Simulation summary

InLaBa3O6 (R-3c) by r2SCAN meta-GGA -> strongest infrared line 223 cm-1, strongest infrared line's intensity 2643 km/mol, total infrared intensity 8154 km/mol, highest polar longitudinal frequency 500 cm-1
MoCoTeO6 (P21212) by r2SCAN+U+rVV10 and HSE06 -> strongest infrared line 661 cm-1, strongest infrared line's intensity 1469 km/mol, total infrared intensity 8639 km/mol, highest polar longitudinal frequency 981 cm-1
CuCaSrF6 (P-31c) by r2SCAN and HSE06 -> strongest infrared line 339 cm-1, strongest infrared line's intensity 1216 km/mol, total infrared intensity 2068 km/mol, highest polar longitudinal frequency 483 cm-1
CH3CoNa3O7P2 (P21/m) by r2SCAN+rVV10 and HSE06 -> strongest infrared line 1063 cm-1, strongest infrared line's intensity 1191 km/mol, total infrared intensity 6338 km/mol, highest polar longitudinal frequency 3776 cm-1
CsZn2(BO3)Cl2 (R32) by r2SCAN meta-GGA -> strongest infrared line 1256 cm-1, strongest infrared line's intensity 2802 km/mol, total infrared intensity 4168 km/mol, highest polar longitudinal frequency 1313 cm-1
ε-vanadium oxyphosphate (Cc) by r2SCAN meta-GGA -> strongest infrared line 1003 cm-1, strongest infrared line's intensity 2432 km/mol, total infrared intensity 10595 km/mol, highest polar longitudinal frequency 1202 cm-1
RbAlF4 (rubidium tetrafluoroaluminate) (P4/mbm) by r2SCAN meta-GGA -> strongest infrared line 334 cm-1, strongest infrared line's intensity 599 km/mol, total infrared intensity 1702 km/mol, highest polar longitudinal frequency 777 cm-1
Sb2TeSe2 (R3m) by r2SCAN+rVV10 and r2SCAN -> strongest infrared line 68 cm-1, strongest infrared line's intensity 3542 km/mol, total infrared intensity 4002 km/mol, highest polar longitudinal frequency 195 cm-1